Calculated properties

[r2SCAN] SrIr2B2 (space group Fddd): mean interband ε″ (800–2500 nm) = 22
[r2SCAN] ordered ScIn₀.₅Ga₀.₅ (space group P4/mmm): average Bader volume of Sc = 13.1 Å³, average Bader volume of In = 29.6 Å³, average Bader volume of Ga = 25.9 Å³